## Ba2WTiO6 (Fm-3m, #225), in the unit cell of Sr2WTiO6
DFT-HSE06 results
computed energy gap: 0.00 eV